Relaxed structures from a DFT study of Re at the coincidence interface of Mo(110) with Ti(0001)

They can include metastable forms and reference structures, such as a clean host or a free molecule. Learned potentials proposed many of the starting structures, and made any amorphous part.

A periodic cell (Mo89ReTi56), relaxed in r2SCAN with the first 29 atoms held:
146
Lattice="0 7.7175 0 -13.6428 0 0 -0.4604 0.2847 22.5876" pbc="T T T"
Ti -8.291 3.054 19.287
Ti -9.329 5.986 19.28
Ti -10.351 1.197 19.369
Ti -13.25 1.734 19.386
Ti -2.464 1.994 19.376
Ti -5.329 2.305 19.384
Ti -11.328 4.028 19.397
Ti -0.557 4.403 19.378
Ti -3.414 4.654 19.372
Ti -6.286 5.035 19.383
Ti -12.299 6.763 19.404
Ti -1.513 7.059 19.379
Ti -4.371 7.33 19.373
Ti -7.268 7.846 19.357
Mo -0.627 0.633 21.62
Mo -8.83 0.688 21.631
Mo -3.367 0.73 21.611
Mo -9.736 3.237 21.642
Mo -1.538 3.235 21.611
Mo -4.283 3.332 21.618
Mo -13.357 5.752 21.632
Mo -2.453 5.841 21.608
Mo -7.922 5.859 21.638
Mo -5.194 5.923 21.632
Mo -11.559 0.61 21.684
Mo -6.092 0.772 21.662
Mo -12.452 3.169 21.651
Mo -7.003 3.317 21.664
Mo -10.648 5.784 21.671
Mo -1.997 1.696 1.233
Mo -2.907 4.276 1.234
Mo -0.178 4.252 1.24
Mo -1.088 6.832 1.236
Mo -3.816 6.853 1.242
Mo -12.912 1.678 1.252
Mo -10.167 1.669 1.284
Mo -7.457 1.711 1.297
Mo -4.726 1.712 1.251
Mo -11.082 4.239 1.269
Mo -8.36 4.268 1.304
Mo -5.639 4.291 1.26
Mo -12 6.818 1.263
Mo -9.261 6.823 1.301
Mo -6.55 6.864 1.277
Mo -11.098 0.407 3.488
Mo -8.356 0.412 3.492
Mo -5.621 0.412 3.49
Mo -2.903 0.414 3.478
Mo -0.184 0.403 3.475
Mo -12.006 2.975 3.48
Mo -9.273 2.986 3.493
Mo -6.527 2.982 3.491
Mo -3.808 2.99 3.48
Mo -1.091 2.98 3.476
Mo -12.915 5.544 3.477
Mo -10.187 5.557 3.491
Mo -7.44 5.554 3.493
Mo -4.715 5.561 3.484
Mo -1.997 5.555 3.476
Mo -12.919 1.696 5.713
Mo -10.183 1.697 5.712
Mo -7.444 1.705 5.717
Mo -4.714 1.705 5.725
Mo -1.995 1.694 5.722
Mo -11.097 4.272 5.711
Mo -8.351 4.274 5.707
Mo -5.624 4.282 5.724
Mo -2.901 4.27 5.723
Mo -0.183 4.265 5.718
Mo -12.013 6.842 5.706
Mo -9.268 6.842 5.71
Mo -3.807 6.846 5.725
Mo -1.09 6.836 5.719
Mo -6.535 6.855 5.725
Mo -11.084 0.405 7.907
Mo -8.376 0.442 7.925
Mo -0.171 0.398 7.949
Mo -11.988 2.965 7.921
Mo -9.281 3.003 7.907
Mo -6.538 3.006 7.941
Mo -12.899 5.538 7.939
Mo -10.182 5.563 7.9
Mo -7.459 5.585 7.935
Mo -5.628 0.431 7.953
Mo -2.9 0.411 7.967
Mo -3.809 2.993 7.965
Mo -1.081 2.973 7.957
Mo -4.719 5.572 7.962
Mo -1.99 5.551 7.965
Mo -12.907 1.626 10.117
Re -10.169 1.717 10.147
Mo -7.447 1.789 10.106
Mo -13.806 4.192 10.144
Mo -11.076 4.256 10.15
Mo -8.356 4.322 10.113
Mo -11.993 6.817 10.13
Mo -9.271 6.884 10.141
Mo -6.554 6.938 10.138
Mo -1.993 1.66 10.175
Mo -4.726 1.752 10.17
Mo -2.903 4.264 10.177
Mo -5.644 4.352 10.157
Mo -1.073 6.777 10.166
Mo -3.818 6.868 10.176
Ti -2.892 0.384 12.418
Ti -5.752 0.649 12.408
Ti -8.675 1.157 12.388
Ti -11.687 2.171 12.417
Ti -0.971 2.757 12.415
Ti -3.836 3.041 12.415
Ti -6.694 3.329 12.391
Ti -12.699 5.025 12.406
Ti -1.935 5.438 12.418
Ti -4.799 5.696 12.414
Ti -7.672 6.055 12.39
Ti -13.669 7.772 12.408
Ti -9.657 4.069 12.496
Ti -10.682 6.975 12.521
Ti -7.337 0.246 14.693
Ti -10.33 1.067 14.727
Ti -13.24 1.59 14.739
Ti -2.469 2.01 14.734
Ti -5.365 2.446 14.715
Ti -8.283 3.048 14.712
Ti -11.351 3.83 14.722
Ti -0.555 4.314 14.74
Ti -3.439 4.713 14.737
Ti -6.36 5.19 14.698
Ti -9.296 5.92 14.742
Ti -12.318 6.573 14.742
Ti -1.513 7.028 14.733
Ti -4.407 7.428 14.732
Ti -5.757 0.778 17.043
Ti -6.683 3.506 17.041
Ti -2.88 0.362 17.052
Ti -8.648 1.281 17.064
Ti -11.672 2.115 17.084
Ti -0.949 2.655 17.059
Ti -3.84 3.059 17.057
Ti -9.685 4.12 17.051
Ti -12.629 4.891 17.088
Ti -1.912 5.378 17.051
Ti -4.799 5.77 17.052
Ti -7.634 6.242 17.054
Ti -10.71 7.01 17.07
Ti -13.622 7.639 17.077

A periodic cell (Mo89ReTi56), relaxed in r2SCAN with the first 29 atoms held:
146
Lattice="0 7.7175 0 -13.6428 0 0 -0.4604 0.2847 22.5876" pbc="T T T"
Ti -8.291 3.054 19.287
Ti -9.329 5.986 19.28
Ti -10.351 1.197 19.369
Ti -13.25 1.734 19.386
Ti -2.464 1.994 19.376
Ti -5.329 2.305 19.384
Ti -11.328 4.028 19.397
Ti -0.557 4.403 19.378
Ti -3.414 4.654 19.372
Ti -6.286 5.035 19.383
Ti -12.299 6.763 19.404
Ti -1.513 7.059 19.379
Ti -4.371 7.33 19.373
Ti -7.268 7.846 19.357
Mo -0.627 0.633 21.62
Mo -8.83 0.688 21.631
Mo -3.367 0.73 21.611
Mo -9.736 3.237 21.642
Mo -1.538 3.235 21.611
Mo -4.283 3.332 21.618
Mo -13.357 5.752 21.632
Mo -2.453 5.841 21.608
Mo -7.922 5.859 21.638
Mo -5.194 5.923 21.632
Mo -11.559 0.61 21.684
Mo -6.092 0.772 21.662
Mo -12.452 3.169 21.651
Mo -7.003 3.317 21.664
Mo -10.648 5.784 21.671
Mo -1.997 1.695 1.233
Mo -2.906 4.275 1.233
Mo -0.178 4.252 1.24
Mo -1.088 6.831 1.235
Mo -3.816 6.852 1.242
Mo -12.912 1.677 1.252
Mo -10.168 1.668 1.283
Mo -7.457 1.71 1.296
Mo -4.726 1.711 1.251
Mo -11.081 4.238 1.27
Mo -8.36 4.267 1.304
Mo -5.639 4.29 1.258
Mo -11.999 6.816 1.263
Mo -9.261 6.822 1.301
Mo -6.55 6.862 1.275
Mo -11.097 0.405 3.487
Mo -8.357 0.407 3.487
Mo -5.621 0.411 3.488
Mo -2.904 0.415 3.48
Mo -0.184 0.402 3.476
Mo -12.005 2.972 3.48
Mo -9.271 2.983 3.495
Mo -6.528 2.981 3.491
Mo -3.809 2.989 3.48
Mo -1.091 2.978 3.475
Mo -12.915 5.543 3.477
Mo -10.185 5.552 3.495
Mo -7.438 5.552 3.491
Mo -4.712 5.561 3.478
Mo -1.997 5.554 3.474
Mo -12.92 1.694 5.71
Mo -10.181 1.696 5.709
Mo -7.44 1.703 5.718
Mo -4.718 1.705 5.728
Mo -1.996 1.692 5.722
Mo -11.097 4.269 5.711
Mo -8.346 4.265 5.714
Mo -5.624 4.276 5.724
Mo -2.901 4.266 5.721
Mo -0.183 4.264 5.714
Mo -12.011 6.842 5.708
Mo -9.262 6.84 5.709
Mo -6.533 6.85 5.721
Mo -3.808 6.841 5.724
Mo -1.09 6.833 5.718
Mo -11.082 0.4 7.901
Mo -8.367 0.446 7.919
Mo -5.629 0.427 7.947
Mo -0.171 0.391 7.945
Mo -11.994 2.961 7.919
Mo -9.274 3.001 7.902
Re -6.536 2.999 7.934
Mo -12.9 5.533 7.937
Mo -10.177 5.56 7.895
Mo -7.451 5.578 7.929
Mo -2.904 0.404 7.963
Mo -3.814 2.988 7.962
Mo -1.079 2.969 7.954
Mo -1.992 5.542 7.963
Mo -4.722 5.556 7.957
Mo -12.912 1.623 10.119
Mo -7.442 1.777 10.102
Mo -13.81 4.184 10.148
Mo -11.076 4.257 10.149
Mo -8.346 4.323 10.1
Mo -5.642 4.345 10.149
Mo -11.998 6.799 10.125
Mo -9.26 6.87 10.137
Mo -6.547 6.933 10.134
Mo -10.168 1.707 10.157
Mo -4.734 1.75 10.157
Mo -1.994 1.654 10.169
Mo -2.905 4.257 10.174
Mo -1.077 6.77 10.165
Mo -3.821 6.861 10.171
Ti -2.893 0.383 12.412
Ti -5.75 0.647 12.402
Ti -8.652 1.154 12.422
Ti -11.721 2.205 12.439
Ti -0.984 2.754 12.415
Ti -3.847 3.035 12.407
Ti -6.703 3.328 12.385
Ti -12.708 5.032 12.409
Ti -1.94 5.437 12.418
Ti -4.801 5.693 12.417
Ti -7.672 6.055 12.387
Ti -13.667 7.772 12.405
Ti -9.659 4.063 12.495
Ti -10.695 6.988 12.507
Ti -7.328 0.238 14.701
Ti -10.339 1.068 14.727
Ti -13.249 1.585 14.744
Ti -2.477 2.008 14.734
Ti -5.373 2.444 14.709
Ti -8.285 3.051 14.717
Ti -11.357 3.837 14.73
Ti -0.555 4.311 14.738
Ti -3.442 4.707 14.736
Ti -6.364 5.185 14.698
Ti -9.301 5.931 14.736
Ti -12.322 6.574 14.745
Ti -1.514 7.027 14.732
Ti -4.405 7.428 14.729
Ti -5.754 0.779 17.044
Ti -6.682 3.503 17.043
Ti -2.88 0.361 17.053
Ti -8.653 1.28 17.065
Ti -11.671 2.113 17.085
Ti -0.951 2.656 17.059
Ti -3.844 3.058 17.056
Ti -9.687 4.125 17.051
Ti -12.634 4.891 17.09
Ti -1.913 5.377 17.051
Ti -4.801 5.771 17.051
Ti -7.637 6.238 17.055
Ti -10.711 7.01 17.068
Ti -13.625 7.638 17.079

A periodic cell (Mo90ReTi56), relaxed in r2SCAN with the first 29 atoms held:
147
Lattice="0 7.7175 0 -13.6428 0 0 -0.4604 0.2847 22.5876" pbc="T T T"
Ti -8.291 3.054 19.287
Ti -9.329 5.986 19.28
Ti -10.351 1.197 19.369
Ti -13.25 1.734 19.386
Ti -2.464 1.994 19.376
Ti -5.329 2.305 19.384
Ti -11.328 4.028 19.397
Ti -0.557 4.403 19.378
Ti -3.414 4.654 19.372
Ti -6.286 5.035 19.383
Ti -12.299 6.763 19.404
Ti -1.513 7.059 19.379
Ti -4.371 7.33 19.373
Ti -7.268 7.846 19.357
Mo -0.627 0.633 21.62
Mo -8.83 0.688 21.631
Mo -3.367 0.73 21.611
Mo -9.736 3.237 21.642
Mo -1.538 3.235 21.611
Mo -4.283 3.332 21.618
Mo -13.357 5.752 21.632
Mo -2.453 5.841 21.608
Mo -7.922 5.859 21.638
Mo -5.194 5.923 21.632
Mo -11.559 0.61 21.684
Mo -6.092 0.772 21.662
Mo -12.452 3.169 21.651
Mo -7.003 3.317 21.664
Mo -10.648 5.784 21.671
Mo -12.924 1.666 1.249
Mo -4.74 1.701 1.25
Mo -2.009 1.685 1.23
Mo -0.189 4.242 1.238
Mo -2.92 4.266 1.229
Mo -3.828 6.843 1.239
Mo -1.1 6.821 1.232
Mo -10.181 1.656 1.286
Mo -7.471 1.698 1.295
Mo -11.095 4.227 1.27
Mo -8.374 4.255 1.304
Mo -5.653 4.281 1.257
Mo -12.011 6.806 1.263
Mo -9.274 6.81 1.3
Mo -6.565 6.852 1.275
Mo -11.119 0.386 3.485
Mo -8.379 0.388 3.494
Mo -5.646 0.392 3.483
Mo -2.929 0.394 3.469
Mo -0.206 0.384 3.471
Mo -12.029 2.956 3.48
Mo -9.294 2.963 3.491
Mo -6.555 2.961 3.492
Mo -3.834 2.97 3.474
Mo -1.115 2.96 3.467
Mo -12.939 5.526 3.473
Mo -10.208 5.534 3.491
Mo -7.464 5.532 3.494
Mo -4.742 5.541 3.478
Mo -2.02 5.535 3.47
Mo -12.953 1.665 5.704
Mo -10.215 1.665 5.712
Mo -7.479 1.669 5.716
Mo -4.756 1.67 5.72
Mo -2.033 1.668 5.71
Mo -11.127 4.236 5.703
Mo -8.392 4.24 5.718
Mo -5.664 4.243 5.722
Mo -2.942 4.241 5.711
Mo -0.218 4.239 5.709
Mo -12.04 6.809 5.705
Mo -9.302 6.81 5.714
Mo -6.574 6.815 5.723
Mo -3.848 6.814 5.715
Mo -1.129 6.811 5.704
Mo -11.135 0.369 7.918
Mo -8.407 0.383 7.936
Mo -5.677 0.385 7.948
Mo -2.952 0.374 7.945
Mo -0.22 0.362 7.927
Mo -12.04 2.936 7.92
Mo -3.86 2.95 7.948
Mo -1.137 2.936 7.931
Mo -9.308 2.954 7.915
Mo -6.585 2.957 7.947
Mo -12.96 5.504 7.907
Mo -10.227 5.521 7.926
Mo -7.492 5.529 7.94
Mo -4.77 5.526 7.95
Mo -2.043 5.514 7.939
Mo -12.975 1.618 10.108
Mo -10.242 1.625 10.127
Mo -2.049 1.644 10.147
Mo -11.146 4.194 10.114
Mo -2.959 4.231 10.149
Mo -0.223 4.194 10.128
Mo -12.051 6.775 10.133
Mo -9.324 6.79 10.114
Mo -1.135 6.776 10.136
Mo -7.522 1.686 10.153
Mo -4.785 1.684 10.161
Mo -8.425 4.24 10.154
Mo -5.695 4.266 10.158
Mo -6.609 6.841 10.159
Mo -3.87 6.823 10.153
Ti -12.024 2.702 12.336
Ti -12.985 5.301 12.345
Ti -13.801 0.251 12.374
Re -11.209 0.252 12.368
Ti -8.601 0.409 12.372
Ti -2.95 0.373 12.405
Ti -5.742 0.487 12.399
Ti -1.091 2.869 12.391
Ti -9.382 2.993 12.376
Ti -3.864 2.993 12.394
Ti -6.628 3.098 12.407
Ti -2.032 5.465 12.391
Ti -10.329 5.556 12.356
Ti -4.784 5.608 12.386
Ti -7.562 5.656 12.41
Ti -12.162 6.669 14.635
Ti -10.308 1.198 14.673
Ti -13.171 1.644 14.709
Ti -2.413 1.996 14.737
Ti -5.278 2.392 14.744
Ti -11.221 3.947 14.738
Ti -0.498 4.334 14.742
Ti -1.455 7.013 14.719
Ti -4.354 7.39 14.742
Ti -7.25 0.314 14.822
Ti -3.384 4.692 14.751
Ti -6.226 5.162 14.77
Ti -9.285 6.127 14.805
Ti -8.286 3.244 14.873
Ti -2.855 0.36 17.044
Ti -0.924 2.661 17.05
Ti -6.615 3.473 17.047
Ti -7.6 6.201 17.04
Ti -13.603 7.646 17.05
Ti -5.701 0.769 17.067
Ti -8.671 1.279 17.055
Ti -11.663 2.147 17.061
Ti -3.808 3.059 17.052
Ti -9.713 4.179 17.078
Ti -12.621 4.928 17.062
Ti -1.897 5.38 17.053
Ti -4.759 5.775 17.065
Ti -10.732 7.059 17.06

A slab (Mo89ReTi56, net moment 15.3 μB), relaxed in r2SCAN with the first 29 atoms held:
146
Lattice="0 7.7175 0 -13.6428 0 0 0 0 33.23" pbc="T T F"
Ti -8.291 3.054 13.339
Ti -9.329 5.986 13.331
Ti -7.268 0.128 13.408
Ti -10.351 1.197 13.42
Ti -13.25 1.734 13.438
Ti -2.464 1.994 13.427
Ti -5.329 2.305 13.435
Ti -11.328 4.028 13.448
Ti -0.557 4.403 13.429
Ti -3.414 4.654 13.423
Ti -6.286 5.035 13.434
Ti -1.513 7.059 13.43
Ti -4.371 7.33 13.424
Ti -12.299 6.763 13.455
Mo -11.559 0.61 15.735
Mo -0.627 0.633 15.671
Mo -8.83 0.688 15.682
Mo -3.367 0.73 15.662
Mo -6.092 0.772 15.713
Mo -12.452 3.169 15.702
Mo -9.736 3.237 15.693
Mo -1.538 3.235 15.662
Mo -7.003 3.317 15.715
Mo -4.283 3.332 15.669
Mo -13.357 5.752 15.683
Mo -10.648 5.784 15.722
Mo -2.453 5.841 15.659
Mo -7.922 5.859 15.689
Mo -5.194 5.923 15.683
Ti -2.847 0.353 6.502
Ti -5.771 0.868 6.512
Ti -8.691 1.435 6.548
Ti -0.887 2.574 6.521
Ti -3.816 3.098 6.498
Ti -6.744 3.622 6.518
Ti -12.584 4.786 6.543
Ti -1.868 5.322 6.511
Ti -4.792 5.84 6.505
Ti -7.72 6.385 6.53
Ti -13.558 7.542 6.533
Ti -11.606 2.02 6.557
Ti -9.655 4.204 6.57
Ti -10.627 6.972 6.572
Ti -7.359 0.355 8.716
Ti -13.221 1.524 8.727
Ti -2.489 2.038 8.695
Ti -5.396 2.556 8.69
Ti -8.325 3.12 8.737
Ti -11.281 3.736 8.742
Ti -0.55 4.273 8.714
Ti -3.462 4.776 8.697
Ti -6.381 5.313 8.697
Ti -12.253 6.491 8.734
Ti -1.523 7.015 8.701
Ti -4.431 7.521 8.695
Ti -10.294 0.975 8.755
Ti -9.306 5.91 8.755
Ti -2.871 0.361 11.103
Ti -5.747 0.802 11.102
Ti -0.94 2.639 11.116
Ti -3.835 3.069 11.105
Ti -6.679 3.531 11.102
Ti -9.682 4.14 11.144
Ti -12.625 4.868 11.15
Ti -1.906 5.366 11.107
Ti -4.793 5.789 11.104
Ti -7.641 6.264 11.125
Ti -13.61 7.617 11.133
Ti -8.655 1.307 11.152
Ti -11.661 2.091 11.157
Ti -10.696 6.997 11.151
Mo -10.628 1.949 17.926
Mo -13.37 1.957 17.889
Mo -7.924 1.991 17.935
Mo -5.19 1.994 17.886
Mo -2.457 1.977 17.866
Mo -11.542 4.519 17.911
Mo -8.825 4.549 17.944
Mo -0.635 4.533 17.874
Mo -6.105 4.572 17.895
Mo -3.369 4.558 17.867
Mo -12.458 7.097 17.902
Mo -9.724 7.103 17.942
Mo -7.016 7.144 17.915
Mo -4.279 7.134 17.874
Mo -1.547 7.112 17.87
Mo -11.558 0.684 20.132
Mo -8.821 0.688 20.14
Mo -6.09 0.692 20.123
Mo -3.365 0.693 20.106
Mo -0.641 0.682 20.111
Mo -12.464 3.253 20.122
Mo -9.736 3.262 20.141
Mo -6.996 3.261 20.133
Mo -4.274 3.269 20.109
Mo -1.551 3.259 20.106
Mo -13.375 5.823 20.118
Mo -10.649 5.834 20.138
Mo -7.907 5.831 20.138
Mo -5.181 5.841 20.116
Mo -2.458 5.835 20.102
Mo -13.375 1.975 22.349
Mo -2.457 1.975 22.341
Mo -3.364 4.547 22.343
Mo -0.639 4.551 22.342
Mo -4.276 7.116 22.342
Mo -1.55 7.119 22.344
Mo -10.644 1.974 22.365
Mo -7.912 1.974 22.363
Mo -5.182 1.975 22.351
Mo -11.555 4.547 22.362
Mo -8.822 4.547 22.364
Mo -6.092 4.546 22.358
Mo -12.465 7.122 22.357
Mo -9.734 7.118 22.365
Mo -7.002 7.12 22.362
Mo -11.558 0.691 24.603
Mo -8.822 0.688 24.604
Mo -6.089 0.692 24.597
Mo -3.368 0.685 24.576
Mo -0.638 0.684 24.585
Mo -12.467 3.257 24.597
Mo -9.735 3.261 24.603
Mo -6.999 3.259 24.603
Mo -4.276 3.265 24.586
Mo -1.546 3.264 24.576
Mo -13.378 5.833 24.597
Mo -10.647 5.831 24.601
Mo -7.91 5.836 24.602
Mo -5.179 5.833 24.598
Mo -2.457 5.834 24.588
Re -2.457 1.974 26.635
Mo -13.4 1.97 26.73
Mo -10.646 1.975 26.724
Mo -7.911 1.975 26.724
Mo -5.157 1.979 26.729
Mo -11.561 4.539 26.724
Mo -6.082 4.549 26.718
Mo -3.358 4.532 26.729
Mo -0.652 4.535 26.716
Mo -8.823 4.55 26.723
Mo -12.475 7.118 26.718
Mo -9.735 7.118 26.723
Mo -6.997 7.128 26.724
Mo -4.261 7.132 26.717
Mo -1.555 7.135 26.729

A slab (Mo89ReTi56, net moment 15.3 μB), relaxed in r2SCAN with the first 29 atoms held:
146
Lattice="0 7.7175 0 -13.6428 0 0 0 0 33.23" pbc="T T F"
Ti -8.291 3.054 13.339
Ti -9.329 5.986 13.331
Ti -7.268 0.128 13.408
Ti -10.351 1.197 13.42
Ti -13.25 1.734 13.438
Ti -2.464 1.994 13.427
Ti -5.329 2.305 13.435
Ti -11.328 4.028 13.448
Ti -0.557 4.403 13.429
Ti -3.414 4.654 13.423
Ti -6.286 5.035 13.434
Ti -1.513 7.059 13.43
Ti -4.371 7.33 13.424
Ti -12.299 6.763 13.455
Mo -11.559 0.61 15.735
Mo -0.627 0.633 15.671
Mo -8.83 0.688 15.682
Mo -3.367 0.73 15.662
Mo -6.092 0.772 15.713
Mo -12.452 3.169 15.702
Mo -9.736 3.237 15.693
Mo -1.538 3.235 15.662
Mo -7.003 3.317 15.715
Mo -4.283 3.332 15.669
Mo -13.357 5.752 15.683
Mo -10.648 5.784 15.722
Mo -2.453 5.841 15.659
Mo -7.922 5.859 15.689
Mo -5.194 5.923 15.683
Ti -2.846 0.345 6.503
Ti -5.77 0.86 6.512
Ti -8.691 1.427 6.549
Ti -0.886 2.566 6.522
Ti -3.815 3.09 6.499
Ti -6.744 3.614 6.519
Ti -12.583 4.777 6.543
Ti -1.867 5.314 6.511
Ti -4.791 5.832 6.505
Ti -7.72 6.378 6.531
Ti -13.557 7.534 6.533
Ti -11.605 2.011 6.558
Ti -9.655 4.196 6.571
Ti -10.627 6.964 6.572
Ti -7.359 0.348 8.717
Ti -13.221 1.517 8.727
Ti -2.489 2.031 8.695
Ti -5.396 2.549 8.691
Ti -8.325 3.113 8.738
Ti -11.281 3.729 8.742
Ti -0.55 4.265 8.714
Ti -3.461 4.769 8.698
Ti -6.381 5.306 8.698
Ti -12.252 6.484 8.734
Ti -1.523 7.008 8.701
Ti -4.431 7.515 8.696
Ti -10.294 0.968 8.756
Ti -9.306 5.903 8.755
Ti -2.871 0.357 11.103
Ti -5.747 0.798 11.102
Ti -0.941 2.635 11.116
Ti -3.835 3.065 11.105
Ti -6.679 3.527 11.102
Ti -9.683 4.136 11.144
Ti -12.625 4.864 11.15
Ti -1.906 5.362 11.108
Ti -4.793 5.786 11.104
Ti -7.641 6.261 11.125
Ti -13.61 7.613 11.133
Ti -8.656 1.303 11.153
Ti -11.661 2.087 11.157
Ti -10.697 6.993 11.151
Mo -10.629 1.949 17.925
Mo -13.371 1.958 17.889
Mo -7.923 1.991 17.935
Mo -5.191 1.994 17.886
Mo -2.458 1.977 17.867
Mo -11.542 4.519 17.91
Mo -8.825 4.549 17.943
Mo -0.635 4.533 17.876
Mo -6.104 4.572 17.895
Mo -3.369 4.557 17.867
Mo -12.459 7.097 17.904
Mo -9.724 7.104 17.94
Mo -7.016 7.144 17.915
Mo -4.279 7.135 17.876
Mo -1.547 7.112 17.87
Mo -11.56 0.682 20.128
Mo -8.823 0.689 20.138
Mo -6.091 0.694 20.127
Mo -3.366 0.694 20.108
Mo -0.642 0.682 20.112
Mo -12.465 3.252 20.125
Mo -9.736 3.262 20.138
Mo -6.997 3.262 20.133
Mo -4.274 3.27 20.111
Mo -1.551 3.259 20.108
Mo -13.373 5.821 20.121
Mo -10.648 5.832 20.137
Mo -7.906 5.834 20.133
Mo -5.182 5.841 20.115
Mo -2.457 5.834 20.106
Mo -2.457 1.974 22.345
Mo -3.365 4.548 22.345
Mo -0.64 4.547 22.349
Mo -4.273 7.119 22.347
Mo -1.55 7.12 22.346
Mo -13.375 1.975 22.35
Mo -10.643 1.975 22.363
Mo -7.919 1.978 22.366
Mo -5.184 1.975 22.354
Mo -11.549 4.542 22.365
Mo -8.824 4.545 22.361
Mo -6.093 4.547 22.356
Mo -12.463 7.121 22.356
Mo -9.734 7.119 22.361
Mo -7.005 7.119 22.36
Mo -11.553 0.701 24.595
Mo -8.827 0.691 24.598
Mo -6.094 0.683 24.593
Mo -3.366 0.687 24.589
Mo -0.64 0.691 24.59
Mo -12.462 3.262 24.593
Re -9.735 3.261 24.601
Mo -7.006 3.26 24.595
Mo -4.269 3.26 24.588
Mo -1.554 3.262 24.586
Mo -13.372 5.838 24.59
Mo -10.643 5.831 24.595
Mo -7.916 5.821 24.597
Mo -5.183 5.829 24.592
Mo -2.457 5.835 24.588
Mo -13.377 1.981 26.717
Mo -10.646 1.979 26.718
Mo -7.92 1.972 26.707
Mo -5.187 1.969 26.715
Mo -2.457 1.974 26.719
Mo -11.549 4.55 26.707
Mo -8.824 4.546 26.717
Mo -6.09 4.54 26.716
Mo -3.364 4.545 26.719
Mo -0.638 4.552 26.715
Mo -12.462 7.123 26.717
Mo -9.735 7.121 26.716
Mo -7.006 7.115 26.717
Mo -4.272 7.114 26.718
Mo -1.55 7.124 26.718

A slab (Mo90ReTi56, net moment 9.6 μB), relaxed in r2SCAN with the first 29 atoms held:
147
Lattice="0 7.7175 0 -13.6428 0 0 0 0 33.23" pbc="T T F"
Ti -8.291 3.054 13.339
Ti -9.329 5.986 13.331
Ti -7.268 0.128 13.408
Ti -10.351 1.197 13.42
Ti -13.25 1.734 13.438
Ti -2.464 1.994 13.427
Ti -5.329 2.305 13.435
Ti -11.328 4.028 13.448
Ti -0.557 4.403 13.429
Ti -3.414 4.654 13.423
Ti -6.286 5.035 13.434
Ti -1.513 7.059 13.43
Ti -4.371 7.33 13.424
Ti -12.299 6.763 13.455
Mo -11.559 0.61 15.735
Mo -0.627 0.633 15.671
Mo -8.83 0.688 15.682
Mo -3.367 0.73 15.662
Mo -6.092 0.772 15.713
Mo -12.452 3.169 15.702
Mo -9.736 3.237 15.693
Mo -1.538 3.235 15.662
Mo -7.003 3.317 15.715
Mo -4.283 3.332 15.669
Mo -13.357 5.752 15.683
Mo -10.648 5.784 15.722
Mo -2.453 5.841 15.659
Mo -7.922 5.859 15.689
Mo -5.194 5.923 15.683
Ti -12.845 4.673 5.805
Ti -9.506 3.955 5.868
Ti -10.686 7.443 5.868
Ti -2.839 0.377 6.507
Ti -5.798 0.766 6.476
Ti -0.909 2.481 6.454
Ti -3.874 3.072 6.484
Ti -6.758 3.644 6.507
Ti -1.912 5.295 6.49
Ti -4.822 5.864 6.51
Ti -8.607 1.368 6.578
Ti -13.376 7.35 6.639
Ti -11.575 2.335 6.735
Ti -8.056 6.327 6.653
Re -10.967 5.389 7.245
Ti -8.558 3.265 8.541
Ti -0.311 4.329 8.46
Ti -10.366 0.759 8.601
Ti -2.495 2.107 8.691
Ti -5.471 2.519 8.653
Ti -3.479 4.753 8.675
Ti -6.368 5.328 8.709
Ti -1.546 7.035 8.693
Ti -4.407 7.544 8.691
Ti -7.281 0.353 8.766
Ti -13.298 1.518 8.765
Ti -9.257 5.952 9.045
Ti -12.341 6.559 9.031
Ti -11.278 3.684 9.069
Ti -2.876 0.363 11.102
Ti -5.718 0.805 11.114
Ti -8.698 1.315 11.078
Ti -11.681 1.945 11.146
Ti -0.948 2.694 11.079
Ti -3.884 3.073 11.098
Ti -6.733 3.494 11.053
Ti -12.739 4.835 11.135
Ti -1.894 5.35 11.055
Ti -4.773 5.787 11.092
Ti -9.588 4.084 11.159
Ti -7.561 6.272 11.167
Ti -10.688 6.99 11.178
Ti -0.086 7.67 11.17
Mo -10.629 1.949 17.926
Mo -13.371 1.957 17.889
Mo -7.922 1.991 17.935
Mo -5.189 1.994 17.886
Mo -2.458 1.977 17.866
Mo -11.542 4.52 17.91
Mo -8.825 4.548 17.943
Mo -0.636 4.533 17.877
Mo -6.104 4.572 17.895
Mo -3.369 4.557 17.867
Mo -12.459 7.097 17.901
Mo -9.724 7.104 17.94
Mo -7.016 7.144 17.914
Mo -4.279 7.134 17.875
Mo -1.547 7.113 17.869
Mo -11.558 0.685 20.131
Mo -8.821 0.688 20.138
Mo -6.088 0.691 20.123
Mo -3.365 0.694 20.108
Mo -0.642 0.683 20.112
Mo -12.466 3.253 20.123
Mo -9.735 3.263 20.138
Mo -6.996 3.261 20.131
Mo -4.273 3.269 20.111
Mo -1.551 3.259 20.108
Mo -13.375 5.824 20.117
Mo -10.648 5.834 20.136
Mo -7.906 5.831 20.136
Mo -5.181 5.841 20.115
Mo -2.458 5.835 20.106
Mo -2.457 1.975 22.346
Mo -3.364 4.548 22.345
Mo -0.641 4.548 22.347
Mo -4.273 7.12 22.347
Mo -1.55 7.12 22.346
Mo -13.375 1.975 22.35
Mo -10.644 1.974 22.361
Mo -7.912 1.975 22.36
Mo -5.181 1.975 22.352
Mo -11.555 4.546 22.36
Mo -8.822 4.547 22.36
Mo -6.091 4.548 22.356
Mo -12.466 7.12 22.355
Mo -9.733 7.119 22.361
Mo -7.001 7.121 22.359
Mo -11.556 0.689 24.595
Mo -8.823 0.689 24.599
Mo -6.09 0.688 24.594
Mo -3.365 0.689 24.588
Mo -0.64 0.689 24.589
Mo -12.466 3.262 24.593
Mo -9.734 3.261 24.599
Mo -7 3.261 24.596
Mo -4.273 3.261 24.59
Mo -1.549 3.261 24.587
Mo -13.374 5.834 24.591
Mo -10.645 5.834 24.597
Mo -7.911 5.834 24.598
Mo -5.181 5.833 24.592
Mo -2.457 5.834 24.587
Mo -13.375 1.978 26.719
Mo -10.645 1.978 26.72
Mo -7.912 1.972 26.719
Mo -5.181 1.972 26.718
Mo -2.456 1.975 26.717
Mo -8.823 4.547 26.719
Mo -6.091 4.544 26.719
Mo -3.364 4.546 26.718
Mo -11.556 4.55 26.719
Mo -0.641 4.551 26.718
Mo -12.466 7.123 26.719
Mo -9.734 7.122 26.719
Mo -7.001 7.117 26.719
Mo -4.272 7.117 26.718
Mo -1.549 7.122 26.718
